We ran r2SCAN+rVV10 on the reaction C4H9S* + H2O → BuSH + OH* at a full inhibitor layer of butanethiol (bound by BuSH → C4H9S* + ½ H2; 5.7 per nm²) on bare Ru(0001) surface (1.57 nm² cell) and found that its QTAIM charge of the reacting S atom at the transition state is -0.13 e, its QTAIM charge of the reacting O atom at the transition state is -1.11 e and its QTAIM charge of the reacting H atom at the transition state is 0.13 e.